compound  symmetry  system  functional  remark  result
Ba2 O6 Sr1 W1(010) slab  #12  12.0 Å slab  HSE  -  mean distance to the nearest neighbour 2.112 Å; distance between the film's outermost nuclei 11.30 Å; shortest distance between two atoms 1.795 Å
Al1 In4 P2 Sb3  #1  -  HSE  -  calculated widest gap near the Fermi level 0.514 eV; calculated gap between filled and empty levels 0.514 eV
As1 N4 O4 Sb3  #1  -  mBJ  -  mean electron effective mass 0.75 m_e
Ca1 Nb1 O6 V1  #8  -  HSE  doubtful: the cell and its end members may not have kept one structure  energy of mixing from CaV2O6 and CaNb2O6 in the C2/m structure 34.18 meV/atom
cubic CaAuBi(110) slab  -  4.8 Å slab  GGA-PBEsol  -  work function 3.19 eV
La3 Pt2 Rh1 Sn3(10$\bar{1}$0) slab  #189  19.7 Å slab  r2SCAN+SOC  -  calculated band gap 0.00 eV
KNa2P  Pmmn  -  PBEsol+D3(BJ)-ATM  doubtful: it relaxed to a cell whose proportions differ from the given one's by over 8%  volume 25.2 Å³/atom
chalcopyrite AgGaTe$_2$  -  substitutional W impurity at the Ag site, sublattice concentration 1/8  r2SCAN+rVV10  -  substitution energy 4.22 eV
Ca1 O4 Sb2  #12  sheet, number of layers: 2  r2SCAN+D3(BJ)  -  calculated band gap 3.15 eV
Al5 Ru6 Ti1  #139  neutral Al vacancy defect (site 2 of 3), 24-atom supercell  GGA-PBEsol  doubtful  density of states within about 0.4 eV of the Fermi level 0.849 states/eV per atom
In3GaP3Sb  Amm2  neutral P vacancy (next to 1 Ga and 3 In), 32-atom cell  HSE  -  calculated widest gap near the Fermi level 0.269 eV; calculated gap between filled and empty levels 0.000 eV
Al3 As7 Ga2 In2  #8  -  r²SCAN  -  lattice constant a 7.086 Å; lattice constant b 28.71 Å; lattice constant c 4.095 Å